DFT (r2SCAN) gives Na3CaOF3 in Pm-3m a density of 2.98 g/cm³, an energy above competing phases of 261 meV/atom and a cohesive energy of 4.11 eV/atom.